{"formula": "orthorhombic As₆SSeSn₈", "sg": "Immm", "xc": "GGA-PBEsol", "formation energy [eV per atom]": -0.2}
{"formula": "monoclinic Ni₃PdPt", "sg": "Pm", "xc": "HSE", "remark": "doubtful: it includes the strain energy of another functional's geometry", "formation energy [eV per atom]": -0.3}
{"formula": "monoclinic Bi₄Sb₂SeTe₈", "sg": "Cm", "case": "atomically thin sheet, 1 layer", "xc": "r²SCAN+D3(BJ)", "formation energy [eV per atom]": -0.2}
{"formula": "Pt3TeS4Se", "sg": "R3", "case": "sheet, 1 layer", "xc": "rMS-RPBEl", "remark": "doubtful: it includes the strain energy of another functional's geometry", "formation energy [eV per atom]": -0.3}
{"formula": "tetragonal Ca₂N₂Rh", "sg": "I4/mmm", "xc": "SevenNet-0 (machine-learned potential)", "formation energy [eV per atom]": -0.6}
{"formula": "monoclinic Ba₂MnO₃", "sg": "C2/c", "xc": "GGA-PBEsol", "remark": "not the ground state", "formation energy [eV per atom]": -2.2}
{"formula": "trigonal LiRhSe₂", "sg": "P3̄m1", "xc": "GGA-PBEsol", "formation energy [eV per atom]": -0.8}
{"formula": "triclinic ordered MgAs₀.₅P₃.₅", "sg": "P1", "xc": "r²SCAN", "formation energy [eV per atom]": -0.4}
{"formula": "Zr4RuRh", "sg": "P4/mmm", "xc": "PET-OMAD-S (machine-learned potential)", "formation energy [eV per atom]": -0.5}
{"formula": "ScInAl4N6", "sg": "Cm", "xc": "DFT-LDA", "remark": "doubtful: it includes the strain energy of another functional's geometry", "formation energy [eV per atom]": -1.5}
{"formula": "monoclinic Hf₂Se₃", "sg": "P2₁/m", "xc": "r²SCAN+D3(BJ)", "formation energy [eV per atom]": -1.4}
{"formula": "tetragonal GaNbO₄", "sg": "I4₁md", "xc": "r²SCAN", "formation energy [eV per atom]": -2.5}
{"formula": "cubic Ta₅W₃", "sg": "Im3̄m", "xc": "PET-MAD-S 1.6 (machine-learned potential)", "formation energy [eV per atom]": -0.1}
{"formula": "In4Ga3Te6Se", "sg": "P-1", "xc": "r²SCAN", "formation energy [eV per atom]": -0.3}
{"formula": "monoclinic N₄Ta₃W", "sg": "C2", "xc": "r²SCAN", "formation energy [eV per atom]": -1.0}
{"formula": "triclinic AsBeMgP₃Si₂", "sg": "P1", "xc": "HSE", "formation energy [eV per atom]": -0.4}
{"formula": "monoclinic Fe₂S₄V", "sg": "Pm", "xc": "DFT-LDA", "remark": "doubtful: it includes the strain energy of another functional's geometry", "formation energy [eV per atom]": -0.8}
{"formula": "KBa2BiO5", "sg": "Immm", "xc": "GGA-PBEsol", "formation energy [eV per atom]": -1.9}
{"formula": "cubic InMgRhZr", "sg": "F4̄3m", "xc": "r²SCAN+SOC", "formation energy [eV per atom]": -0.6}
{"formula": "tetragonal NbO₅V", "sg": "P4/nmm", "xc": "GGA-PBEsol", "formation energy [eV per atom]": -2.6}
{"formula": "Rh2Co", "sg": "P-3m1", "xc": "r²SCAN", "formation energy [eV per atom]": 0.0}
{"formula": "hexagonal Ga₄MgYb", "sg": "P6̄m2", "xc": "r²SCAN", "formation energy [eV per atom]": -0.5}
{"formula": "trigonal S₅TeZr₃", "sg": "P31m", "case": "atomically thin sheet, 1 layer", "xc": "rVV10", "formation energy [eV per atom]": -1.5}
{"formula": "monoclinic Ca₅Ga₄P₈Sr", "sg": "C2", "xc": "HSE", "formation energy [eV per atom]": -1.0}
{"formula": "tetragonal ordered Hf₀.₅Ti₁.₅Mn", "sg": "P4/mmm", "xc": "HSE", "remark": "doubtful: it includes the strain energy of another functional's geometry", "formation energy [eV per atom]": 0.4}
{"formula": "hexagonal GeHfTi", "sg": "P6̄2m", "xc": "SG4", "remark": "doubtful: it includes the strain energy of another functional's geometry", "formation energy [eV per atom]": -0.8}
{"formula": "tetragonal Bi₄Cd₄ScZr₃", "sg": "I4̄2m", "xc": "GGA-PBEsol", "formation energy [eV per atom]": -0.3}
{"formula": "monoclinic As₃Mo₂", "sg": "C2/m", "xc": "r²SCAN", "formation energy [eV per atom]": -0.3}
{"formula": "monoclinic Al₃AsInSb₃", "sg": "Cm", "xc": "MACE-MPA-0 (machine-learned potential)", "formation energy [eV per atom]": -0.2}
{"formula": "orthorhombic As₂S₅", "sg": "Fdd2", "expt.": "As2S5 (amorphous): formation enthalpy -34.76 kcal/mol (298 K)", "xc": "GGA-PBEsol", "formation energy [eV per atom]": -0.1}
{"formula": "In4GaAs4Sb", "sg": "I-4m2", "xc": "MACE-MPA-0 (machine-learned potential)", "formation energy [eV per atom]": -0.2}
{"formula": "trigonal La₃LuO₉Y₂", "sg": "P3m1", "xc": "DFT-LDA", "remark": "doubtful: it includes the strain energy of another functional's geometry", "formation energy [eV per atom]": -3.5}